Computed values

We ran PBE0-D3(BJ)/SMD//B3LYP-D4 on the aqueous etch step in which H2O, aided by the F⁻ ion, breaks the Si-O bond of the SiO2 model cluster Si(OSiH3)3-OH (3 further explicit waters, etchant at 1 mol/L, associative path) (remark: this method missed its lab check) and found that its complexation free energy at 25 °C (reactant complex minus separated reactants) is 15.7 kJ mol⁻¹, its Gibbs free energy of the first transition state (Si-O bond formation and 2 H transfers) relative to the separated reactants at 25 °C is 69.8 kJ mol⁻¹, its G(first intermediate, adduct) − G(separated reactants) at 25 °C is 59.1 kJ mol⁻¹, its G_rel of the 2nd TS (2 H transfers, T = 25 °C, zero at isolated reactants) is 65.6 kJ mol⁻¹, its relative Gibbs energy of the adduct INT2 (25 °C, separated reactants as zero) is 58.1 kJ mol⁻¹ and its TS3 free energy vs. free reactants (Si-O bond rupture, 25 °C) is 59.9 kJ mol⁻¹. When the aqueous-phase Ge–Ge cleavage reaction of Ge(OH)2F-GeH3 (a cluster model for Ge) with F⁻ (3 further explicit waters, etchant at 1 mol/L, associative path) is calculated with PBE0-D3(BJ)/SMD//B3LYP-D4 (remark: this method missed its lab check), the complexation free energy at 25 °C (reactant complex minus separated reactants) is 11.8 kJ mol⁻¹, the activation free energy ΔG‡ from the isolated reactants to TS1 at 25 °C (H transfer with formation of the Ge-O bond) is 103.9 kJ mol⁻¹, the G(first intermediate, adduct) − G(separated reactants) at 25 °C is 37.0 kJ mol⁻¹, the free energy of the second transition state (formation of the Ge–F bond) relative to the isolated reactants at 25 °C is 114.9 kJ mol⁻¹, the relative Gibbs energy of the adduct INT2 (25 °C, separated reactants as zero) is 67.5 kJ mol⁻¹ and the Gibbs free energy of TS3 relative to separated reactants (Ge–Ge cleavage, 25 °C) is 145.6 kJ mol⁻¹. When the aqueous cleavage of the Si-Ge bond of SiH2(OH)-Ge(SiH3)3 (a cluster model of SiGe) by F⁻ (3 further explicit waters, etchant at 1 mol/L, associative path) is calculated with r2SCAN-D4/SMD//B3LYP-D4 (remark: this method missed its lab check), the complexation free energy at 25 °C (reactant complex minus separated reactants) is 14.4 kJ mol⁻¹, the first transition-state free energy referenced to the reactants at infinite separation (silicon–fluorine bond formation, 25 °C) is 32.4 kJ mol⁻¹, the free energy of intermediate 2, with the bond cleaved and a new group on the centre, relative to the isolated reactants at 25 °C is -9.7 kJ mol⁻¹, the Gibbs energy ΔG of transition state 3 (hydrogen transfer step) with respect to infinitely separated reactants at 25 °C is 2.5 kJ mol⁻¹ and the ΔG of the product complex vs. separated reactants (25 °C) is -38.7 kJ mol⁻¹. We ran r2SCAN-D4/SMD//B3LYP-D4 on the hydrolytic cleavage of Si(CH3)2(OH)-OSiH3 (model cluster for low-k SiOCH) at its Si–O bond with the aid of NH3 in aqueous medium (3 further explicit waters, etchant at 1 mol/L, associative path) (remark: this method missed its lab check) and found that its complexation free energy at 25 °C (reactant complex minus separated reactants) is 14.4 kJ mol⁻¹, its Gibbs energy of the addition intermediate at 25 °C measured from the isolated reactants is 73.3 kJ mol⁻¹, its ΔG of TS2 vs. separated reactants (Si–O cleavage, 25 °C) is 75.8 kJ mol⁻¹ and its ΔG of the product complex vs. separated reactants (25 °C) is 14.2 kJ mol⁻¹. We ran ωB97M-V/C-PCM//B3LYP-D4 on the aqueous oxidation of the Si-Si bond of Si(OH)F-Si on an edge of a ten-atom cage cut from silicon and capped with H, as on a (100) face (a cluster model of silicon) by peracetic acid with HF (3 further explicit waters, etchant at 1 mol/L, its parts already together, multistep oxidation) (remark: this method missed its lab check) and found that its complexation free energy at 25 °C (reactant complex minus separated reactants) is 24.0 kJ mol⁻¹, its G(first intermediate, adduct) − G(separated reactants) at 25 °C is 53.6 kJ mol⁻¹, its relative Gibbs energy of the adduct INT2 (25 °C, separated reactants as zero) is 33.9 kJ mol⁻¹, its Gibbs energy of the third transition state relative to the separated reactants (Si-O forms, Si-Si breaks, O-O breaks and 4 H transfers, 25 °C) is 66.9 kJ/mol and its ΔG of the product complex vs. separated reactants (25 °C) is -511.3 kJ mol⁻¹. We ran ωB97M-V/SMD//B3LYP-D4 on the aqueous cleavage of the Si-N bond of the silicon-rich nitride cluster model Si(SiH3)3-NHSiH3 by OH⁻ (3 further explicit waters, etchant at 1 mol/L, associative path) (remark: this method missed its lab check) and found that its complexation free energy at 25 °C (reactant complex minus separated reactants) is 29.8 kJ mol⁻¹, its first transition-state free energy referenced to the reactants at infinite separation (silicon–oxygen bond formation, 25 °C) is 38.4 kJ mol⁻¹, its Gibbs energy of the addition intermediate at 25 °C measured from the isolated reactants is 17.1 kJ mol⁻¹, its ΔG_TS2 (Si-N breaking + H transfer, T = 25 °C, relative to the free reactants) is 59.9 kJ mol⁻¹ and its ΔG of the product complex vs. separated reactants (25 °C) is -24.0 kJ mol⁻¹. When the aqueous-phase oxidation of SiH3-GeH3 at its Si-Ge bond by a peracetic acid/HF mixture (SiGe cluster model) (3 further explicit waters, etchant at 1 mol/L, its parts already together, one-step oxidation) is calculated with PBE0-D3(BJ)/SMD//B3LYP-D4 (remark: this method missed its lab check), the complexation free energy at 25 °C (reactant complex minus separated reactants) is 25.0 kJ mol⁻¹, the ΔG‡ relative to separated reactants for Si-O bond formation, Ge-O bond formation, Si-Ge bond breaking, O-O bond breaking and 2 H transfers, 25 °C is 103.6 kJ mol⁻¹ and the ΔG of the product complex vs. separated reactants (25 °C) is -393.6 kJ mol⁻¹. We ran LC-ωPBE-D3(BJ)/SMD//B3LYP-D4 on the aqueous cleavage of the Hf-O bond of Hf(OH)3-OHf(OH)3 (a cluster model of HfO2) by HF2⁻ (4 further explicit waters, etchant at 1 mol/L, a path on which the metal first binds the new group) (remark: this method missed its lab check; includes the metal's uptake of water; the metal may hold too few waters; forms with a further bridge, which can be much lower, were left out) and found that its complexation free energy at 25 °C (reactant complex minus separated reactants) is -118.8 kJ mol⁻¹, its first transition-state free energy referenced to the reactants at infinite separation (hafnium–fluorine bond formation, 25 °C) is -76.1 kJ mol⁻¹, its relative Gibbs energy of intermediate 1 (bond intact, new group other than H2O on the metal center, 25 °C, separated reactants = 0) is -150.1 kJ mol⁻¹, its free energy of the second transition state (formation of the Hf–F bond) relative to the isolated reactants at 25 °C is -110.0 kJ mol⁻¹, its Gibbs free energy of the second intermediate (bond intact, new non-water ligand on the metal) relative to the separated reactants at 25 °C is -181.8 kJ mol⁻¹ and its TS3 free energy vs. free reactants (Hf-O bond rupture, 25 °C) is -123.6 kJ mol⁻¹. When the aqueous cleavage of the Si-N bond of Si(NHSiH3)(NH2)2-NH2 (a cluster model of silicon nitride) by HF with H3PO4 (3 further explicit waters, etchant at 1 mol/L, its parts already together, associative path) is calculated with ωB97M-V/C-PCM//B3LYP-D4 (remark: this method missed its lab check), the complexation free energy at 25 °C (reactant complex minus separated reactants) is -4.6 kJ mol⁻¹, the first transition-state free energy referenced to the reactants at infinite separation (silicon–oxygen bond formation, 25 °C) is 13.6 kJ mol⁻¹, the G(first intermediate, adduct) − G(separated reactants) at 25 °C is -63.7 kJ mol⁻¹, the ΔG(TS2, Si–F formation + H transfer) vs. separated reactants at 25 °C is 18.8 kJ mol⁻¹, the relative Gibbs energy of the adduct INT2 (25 °C, separated reactants as zero) is -74.2 kJ mol⁻¹ and the Gibbs free energy of the third intermediate (adduct) relative to the separated reactants at 25 °C is -87.9 kJ mol⁻¹. When the aqueous cleavage of the Si-Si bond of SiH(SiH3)2-SiH3 (a cluster model of silicon) by F⁻ (3 further explicit waters, etchant at 1 mol/L, associative path) is calculated with ωB97M-V/SMD//B3LYP-D4 (remark: this method missed its lab check), the complexation free energy at 25 °C (reactant complex minus separated reactants) is 28.9 kJ mol⁻¹, the G(first intermediate, adduct) − G(separated reactants) at 25 °C is 57.6 kJ mol⁻¹, the free energy of intermediate 2, with the bond cleaved and a new group on the centre, relative to the isolated reactants at 25 °C is 105.3 kJ mol⁻¹, the G(TS3) − ΣG(isolated reactants) for Si–O bond making with H transfer at 25 °C is 109.8 kJ mol⁻¹ and the ΔG of the product complex vs. separated reactants (25 °C) is -15.6 kJ mol⁻¹. We ran LC-ωPBE-D3(BJ)/SMD//B3LYP-D4 on the aqueous oxidation of the Ge-Ge bond of GeH2-Ge on an edge of a ten-atom cage cut from germanium and capped with H, as on a (100) face (a cluster model of germanium) by H2O2 (3 further explicit waters, etchant at 1 mol/L, one-step oxidation) (remark: this method missed its lab check) and found that its complexation free energy at 25 °C (reactant complex minus separated reactants) is 21.2 kJ mol⁻¹, its ΔG_TS relative to separated reactants, 2 Ge-O bond formations, Ge-Ge scission, O-O scission and H transfer, 25 °C is 203.7 kJ mol⁻¹ and its ΔG of the product complex vs. separated reactants (25 °C) is -313.4 kJ mol⁻¹. When OH⁻ attack on the Si-Si bond of Si(NH2)3-SiH3 in water (cluster model of silicon-rich silicon nitride) (3 further explicit waters, etchant at 1 mol/L, associative path) is calculated with PBE0-D3(BJ)/SMD//B3LYP-D4 (remark: this method missed its lab check), the complexation free energy at 25 °C (reactant complex minus separated reactants) is 28.8 kJ mol⁻¹, the first transition-state free energy referenced to the reactants at infinite separation (silicon–oxygen bond formation, 25 °C) is 61.8 kJ mol⁻¹, the G(first intermediate, adduct) − G(separated reactants) at 25 °C is 26.2 kJ mol⁻¹, the ΔG‡ of TS2 (Si–Si scission, 25 °C) measured from the separated reactants is 32.1 kJ mol⁻¹, the free energy of intermediate 2, with the bond cleaved and a new group on the centre, relative to the isolated reactants at 25 °C is -13.5 kJ mol⁻¹ and the Gibbs energy ΔG of transition state 3 (hydrogen transfer step) with respect to infinitely separated reactants at 25 °C is -7.3 kJ mol⁻¹. When the Si(OH)F2-NHSiH3 + 2 HF reaction in water (Si–N cleavage, silicon nitride cluster model) (3 further explicit waters, etchant at 1 mol/L, its parts already together, associative path) is calculated with PBE0-D3(BJ)/SMD//B3LYP-D4 (remark: this method missed its lab check), the complexation free energy at 25 °C (reactant complex minus separated reactants) is 23.5 kJ mol⁻¹, the activation free energy ΔG‡ from the isolated reactants to TS1 at 25 °C (H transfer with formation of the Si-F bond) is 40.9 kJ mol⁻¹, the G(first intermediate, adduct) − G(separated reactants) at 25 °C is 14.2 kJ mol⁻¹, the free energy of the hydrogen-transfer transition state TS2 with respect to the isolated reactants at 25 °C is 12.4 kJ mol⁻¹, the relative Gibbs energy of the adduct INT2 (25 °C, separated reactants as zero) is -8.2 kJ mol⁻¹ and the ΔG of the product complex vs. separated reactants (25 °C) is -57.6 kJ mol⁻¹. When the wet-etch step in which H3PO4 in water breaks the Si-O bond of the SiO2 cluster model Si(OH)3-OSiH3 (no further explicit waters, etchant at 1 mol/L, associative path) is calculated with LC-ωPBE-D3(BJ)/SMD//B3LYP-D4 (remark: this method missed its lab check), the complexation free energy at 25 °C (reactant complex minus separated reactants) is 13.0 kJ mol⁻¹, the activation free energy ΔG‡ from the isolated reactants to TS1 at 25 °C (H transfer with formation of the Si-O bond) is 74.5 kJ mol⁻¹, the Gibbs energy of the addition intermediate at 25 °C measured from the isolated reactants is 57.6 kJ mol⁻¹ and the ΔG of the product complex vs. separated reactants (25 °C) is 23.9 kJ mol⁻¹. We ran ωB97M-V/C-PCM//B3LYP-D4 on hydrolytic cleavage of the tungsten–oxygen bond of the WO3 model compound WO2(OH)-OWO2OH by H2O in an aqueous medium (1 further explicit water, in pure water, hydrolysis) (remark: this method missed its lab check; includes the metal's uptake of water; the metal may hold too few waters; forms with a further bridge, which can be much lower, were left out) and found that its complexation free energy at 25 °C (reactant complex minus separated reactants) is -33.5 kJ mol⁻¹, its activation free energy ΔG‡ for breaking the W-O bond at 25 °C (referenced to infinitely separated reactants) is -8.2 kJ mol⁻¹ and its ΔG of the product complex vs. separated reactants (25 °C) is 9.5 kJ mol⁻¹. We ran PBE0-D3(BJ)/SMD//B3LYP-D4 on the aqueous-phase hydrolysis of the Ge-Si linkage by H3O⁺ in the Ge(SiH3)2(OH)-SiH3 cluster representing SiGe (3 further explicit waters, etchant at 1 mol/L, direct path with no adduct) (remark: this method missed its lab check; probably too high, as the hydronium must stay beside the bond) and found that its complexation free energy at 25 °C (reactant complex minus separated reactants) is 16.4 kJ mol⁻¹, its relative free energy of the TS (Ge-O formation, Ge-Si cleavage and H transfer, separated reactants = 0, 25 °C) is 176.8 kJ mol⁻¹ and its ΔG of the product complex vs. separated reactants (25 °C) is 23.9 kJ mol⁻¹.